First-principles data

## trigonal Ge1 Te2 Y3 (P-3m1, No. 164), neutral B interstitial (B(i)), vs. pure elements, 24 atoms/cell
r²SCAN+SOC results
formation enthalpy: 2.81 eV